Calculated properties

## InTeI (P2$_{1}$/c), zinc replacing indium (ZnIn)
r2SCAN+rVV10, against HSE06's band edges results
acceptor transition level relative to the valence band maximum: 0.75 eV
deepest defect level measured from the nearest band edge: 0.75 eV

## AgLuSe$_{2}$ (Pnma), (100)-oriented surface
r2SCAN results
ionisation energy: 6.11 eV

## SnMgN$_{2}$ (I4$_{1}$/amd)
r2SCAN+rVV10 results
V/N: 11.1 A^3/atom

## BiBO3 (P213)
r2SCAN results
clamped-ion permittivity ε$_{∞}$ computed with the r2SCAN functional: 2.55

## BiCu$_{6}$Ca$_{6}$P$_{5}$ (P-62m)
r2SCANh results
calculated density: 4.67 g/cm3
E$_{compound}$ − E$_{competing}$ phases: 29 meV per atom

## Ir$_{2}$Ba$_{3}$O$_{9}$ (P6$_{3}$/mmc)
r2SCAN results
max. atomic moment: 0.96 μ_B
volume magnetization μ$_{0M}$: 0.00 T

## In$_{2}$PbSrGe$_{8}$N$_{14}$ (P3)
r2SCAN results
calculated density: 6.52 g/cm3
E$_{compound}$ − E$_{competing}$ phases: 37 meV per atom
energy of cohesion: 4.32 eV/atom

## In$_{2}$Ba$_{2}$Si$_{3}$O$_{10}$S (Pca2$_{1}$)
HSE06 results
calculated minimum direct band gap: 4.49 eV
calculated band-gap energy (incl. SOC): 4.43 eV
experimental value: In2Ba2Si3O10S (orthorhombic): band gap = 4.64 eV

## Nb$_{7}$Cu$_{3}$O$_{19}$ (P6$_{3}$/m)
r2SCAN results
net magnetic moment μ: 0.00 μB/atom

## Tl$_{3}$SbTe$_{3}$ (P2$_{1}$3)
r2SCAN+rVV10 results
V/N: 34.6 A^3/atom

## Bi$_{2}$Ba$_{2}$O$_{5}$ (P2$_{1}$/m)
r2SCAN+U results
elastic shear modulus: 22 GPa
modulus of elasticity in tension: 55 GPa

## Bi$_{3}$AsTe$_{6}$ (R3m)
HSE06+D3 results
ΔH$_{f}$: -0.18 eV/atom

## Na$_{2}$PSe$_{2}$S (C2/m)
r2SCAN+rVV10 results
V/N: 24.2 A^3/atom

## ReTi$_{2}$ (P-3m1), (10-10)-oriented surface
r2SCAN results
work function: 3.33 eV

## Al$_{5}$Cu$_{2}$Mn$_{9}$ (P4mm), (001)-oriented surface, slab: large
the study of adsorption in BEEF-vdW (on RPBE's structures) results
Bayesian error estimate σ for the adsorption energy of hydrogen (BEEF-vdW): 0.10 eV
Bayesian error estimate σ for the adsorption energy of nitrogen (BEEF-vdW): 0.28 eV
BEEF-vdW ensemble standard deviation of E$_{ads}$(H) − E$_{ads}$(N): 0.25 eV

## GdMgAlO4 (Pnma)
r2SCAN results
calculated bandgap: 4.06 eV

## Cu$_{8}$HfSc$_{3}$ (P4/mmm), (101)-oriented surface
r2SCAN results
surface energy per unit area: 1.73 J/m2

## Co$_{3}$NiLi$_{5}$Si$_{3}$O$_{12}$ (Pc)
r2SCAN+U results
V/N: 10.3 A^3/atom

## Sn12Ge11TeO48 (P2/m)
r2SCAN results
remark: or more
hole effective mass in the heaviest direction: 50 m_e

## Ca$_{2}$Hg$_{5}$Cd$_{5}$O$_{12}$H$_{2}$Cl$_{2}$ (R3m)
HSE06+D3 results
calculated bandgap: 2.40 eV

## Ru$_{2}$Ta (Pnma)
r2SCAN results
elastic shear modulus: 120 GPa
modulus of elasticity in tension: 314 GPa

## Ti$_{2}$MgN (P-3m1)
r2SCAN results
remark: the magnetic order is undecided
max. atomic moment: 0.18 μ_B
volume magnetization μ$_{0M}$: 0.02 T
absolute value of the spin polarization at E$_{F}$: 6 %
energy of the lowest non-ferromagnetic order relative to the ferromagnetic state: 2 meV per magnetic atom

## Zn3B4O9 (Cmm2)
a calculation of effective masses (r2SCAN on HSE06's structure, without spin-orbit coupling) results
splitting between the spin-up and spin-down conduction band minima: 0.00 eV
CB to CB+1 separation ΔE at the CBM k-point: 1.91 eV
minimum splitting between the top two valence bands near the VBM: 0.04 eV
hole effective mass in the lightest direction: 3.14 m_e
hole effective mass in the heaviest direction: 13.34 m_e
energy separation between the VBM and the opposite-spin valence band edge: 0.00 eV

## AlScTe$_{3}$ (Cmc2$_{1}$)
r2SCAN results
V/N: 32.6 A^3/atom

## La$_{9}$BaGe$_{2}$S$_{8}$ (P4/nmm)
r2SCAN results
ΔH$_{f}$: -2.16 eV/atom

## Hf$_{3}$LaN$_{4}$ (P6$_{3}$/mmc)
r2SCAN results
net magnetic moment μ: 0.00 μB/atom

## Pd$_{2}$NiTa (I4/mmm), (112)-oriented surface, spin-unpolarized
r2SCAN results
work function: 4.89 eV

## NbAsS2 (P-3m1)
r2SCAN results
incompressibility: 34 GPa

## LaSbTe (P4/nmm)
LDA results
ΔH$_{f}$: -1.30 eV/atom

## Hf4Mo4C7N (P63mc)
r2SCAN results
calculated bandgap: 0.00 eV

## HfLu$_{2}$O$_{4}$Se (R-3m)
an optimally tuned hybrid (PBE-based, with a spin-orbit correction) results
calculated difference between the minimum direct gap and the fundamental gap with the optimally tuned hybrid functional: 0.00 eV

## Bi6 Gd1 Ge5 Sb1 Te14 (Cm)
r2SCAN+rVV10 results
incompressibility: 30 GPa